First-principles data

With PBEsol ΔSCF on r2SCAN+rVV10 geometries, we obtain for a surface Si atom (bonded to 4 Ni and Si, and to Si of the adsorbate; 0.1 Å above the adsorbate-free surface's top heavy atom) beside intact adsorbed SiI4 on pristine NiSi(010) in the Pnma setting with b as the smallest lattice parameter (coverage 0.89 per nm²) (remark: its lab check passed, but had no case like this; the thin slab distorts; the surface is metastable, as it has a lower form; partly dissociated, with a bond stretched by over 18%; at best metastable, as a reacted form is lower) a Si 2p3/2 binding energy (referenced to the Fermi level, calibrated to one measured line) of 99.57 eV and a Si 2p3/2 CLS relative to the substrate component of -0.19 eV. Calculations on a surface Si atom (bonded to 3 N, and to Br of the adsorbate; 0.4 Å above the adsorbate-free surface's top heavy atom) beside reacted HBr (split into Br (on Si) and H (on N)) on bare β-Si3N4 (10-10) surface (coverage 0.76 per nm²) with HSE06 ΔSCF on r2SCAN+rVV10 geometries (remark: its lab check passed, but had no case like this; other products may be lower) yield an EB(Si 2p3/2) (adsorbate-free surface E_vac = 0, calibrated to one experimental line) of 108.08 eV and a Si 2p3/2 CLS relative to the substrate component of 0.65 eV. Calculations on a surface Si atom (bonded to 2 H and 2 Si; 0.1 Å above the adsorbate-free surface's top heavy atom) beside adsorbed atomic H on Si(100)-(2×1), with one H on each dimer atom (coverage 0.85 per nm²) with HSE06 ΔSCF on r2SCAN+rVV10 geometries (remark: its lab check passed, but had no case like this; a bond of the surface opens) yield an EB(Si 2p3/2) (adsorbate-free surface E_vac = 0, calibrated to one experimental line) of 104.32 eV and a Si 2p3/2 CLS relative to the substrate component of 0.41 eV. With PBEsol ΔSCF on r2SCAN+rVV10 geometries, we obtain for a surface Si atom (bonded to 4 O, and to C of the adsorbate; 1.4 Å below the adsorbate-free surface's top heavy atom) beside intact adsorbed HfCp2Me2 on SiO2 (amorphous, dried, strained and exposed Si, free OH: 1.4/nm²) (coverage 0.69 per nm²) (remark: its lab check passed, but had no case like this; one small patch, and a learned potential made the glass; the surface is metastable, as it has a lower form; partly dissociated, with a bond stretched by over 18%; at best metastable, as a reacted form is lower) an EB(Si 2p3/2) (adsorbate-free surface E_vac = 0, calibrated to one experimental line) of 108.32 eV and a Si 2p3/2 CLS relative to the substrate component of -0.25 eV. Calculations on a surface Si atom (bonded to H, Si and 2 Ge; 1.6 Å below the adsorbate-free surface's top heavy atom) beside reacted SiHMe3 (split into C3H10OSi (with OH from the slab, with no bond to the surface) and H (on Si)) on Si0.5Ge0.5(100), with OH on each dimer's Si and H on its Ge, on alternate sides of the row (coverage 0.82 per nm²) with PBEsol ΔSCF on r2SCAN+rVV10 geometries (remark: its lab check passed, but had no case like this; one random arrangement of the alloy; other products may be lower) yield an EB(Si 2p3/2) (adsorbate-free surface E_vac = 0, calibrated to one experimental line) of 103.88 eV and a Si 2p3/2 CLS relative to the substrate component of 0.12 eV.